LaCu2 (space group P6/mmm), (10-11) surface, 10.5 Å film by PBEsol -> calculated E_g 0.00 eV
Cu₄I₃Br (space group P4̄3m) by PBEsol -> calculated E_g 0.91 eV